DFT results

* orthorhombic GeSi<sub>4</sub>Sn<sub>3</sub> [Cmm2]: GFN1-xTB (tight binding) (remark: doubtful: this method may have relaxed the cell to another structure than the given one) lowest optical phonon frequency at Γ (imaginary shown as negative) 31.89 1/cm
* tetragonal BaGa<sub>3</sub>Pt [I4mm]: DFT (r2SCAN) lowest optical phonon frequency at Γ (imaginary shown as negative) 74.77 1/cm
* orthorhombic ScTa<sub>5</sub> [Cmmm]: DFT-PBEsol lowest optical phonon frequency at Γ (imaginary shown as negative) 73.31 1/cm
* cubic Ag<sub>3</sub>Pt [Pm-3m], +2% [001] uniaxial strain: DFT (r2SCAN) lowest optical phonon frequency at Γ (imaginary shown as negative) 106.5 1/cm
* 1T-Te<sub>2</sub>Zr [P-3m1], +3% [11-20] uniaxial strain: r²SCAN+D3(BJ) lowest optical phonon frequency at Γ (imaginary shown as negative) 103.9 1/cm
* cubic AlFeMnW [F-43m], +1% isotropic strain within the (001) plane: SevenNet-0 (machine-learned potential) lowest optical phonon frequency at Γ (imaginary shown as negative) 138.2 1/cm
* cubic HgTe<sub>4</sub>Zn<sub>3</sub> [P-43m]: DFT (r2SCAN) lowest optical phonon frequency at Γ (imaginary shown as negative) 33.78 1/cm, birefringence n<sub>∥</sub> − n<sub>⊥</sub> relative to the optic axis 0.000
* rhombohedral S<sub>8</sub>Sn<sub>3</sub>Zr [R-3m]: rVV10 lowest optical phonon frequency at Γ (imaginary shown as negative) -38.66 1/cm
* trigonal C<sub>8</sub>Ge<sub>3</sub>Si<sub>5</sub> [P3m1]: PET-MAD-S 1.6 (machine-learned potential) lowest optical phonon frequency at Γ (imaginary shown as negative) 85.27 1/cm, mean phonon thermal conductivity κ<sub>ph</sub> at a temperature of 300 K 180.8 W/(m K), κ<sub>L</sub> perpendicular to c at 300 K 222.9 W/(m K), c-axis component of the lattice thermal conductivity tensor at 300 K 96.62 W/(m K), orientation-averaged phonon thermal conductivity at 300 K for isotopically pure material 250.4 W/(m K)
* Li5PS [P4/mmm], +1.6% uniaxial strain along [001], other dimensions held: DFT-PBEsol lowest optical phonon frequency at Γ (imaginary shown as negative) 166.2 1/cm, average high-frequency dielectric constant 5.817, zero-frequency electronic refractive index (directional average) 2.412, birefringence n<sub>∥</sub> − n<sub>⊥</sub> relative to the optic axis -0.003
* tetragonal AgAlCu<sub>2</sub> [I-4m2]: DFT-PBEsol lowest optical phonon frequency at Γ (imaginary shown as negative) 96.53 1/cm
* orthorhombic Al<sub>2</sub>NP [Pmn2<sub>1</sub>]: DFT (r2SCAN) lowest optical phonon frequency at Γ (imaginary shown as negative) 108.4 1/cm, mean phonon thermal conductivity κ<sub>ph</sub> at a temperature of 300 K 36.80 W/(m K), orientation-averaged phonon thermal conductivity at 300 K for isotopically pure material 36.81 W/(m K)
* monoclinic C<sub>4</sub>Ta<sub>2</sub>TiV [P2/m]: PET-MAD-S 1.6 (machine-learned potential) lowest optical phonon frequency at Γ (imaginary shown as negative) 99.89 1/cm
* Rb3ZnF6 [P-1]: hybrid DFT (HSE06) (remark: doubtful: this method may have relaxed the cell to another structure than the given one) lowest optical phonon frequency at Γ (imaginary shown as negative) 40.94 1/cm
* tetragonal K<sub>2</sub>O<sub>4</sub>RbRe [I-4]: DFT-PBEsol lowest optical phonon frequency at Γ (imaginary shown as negative) 74.28 1/cm, average high-frequency dielectric constant 3.163, zero-frequency electronic refractive index (directional average) 1.779, birefringence n<sub>∥</sub> − n<sub>⊥</sub> relative to the optic axis -0.061
* In3Al3N2As4 [P3m1]: DFT-PBEsol lowest optical phonon frequency at Γ (imaginary shown as negative) 16.79 1/cm